First-principles data

perovskite TiFeO₃ (Pnma) by MACE-MPA-0 (machine-learned potential) → energy relative to the R-3 structure 71.29 meV/atom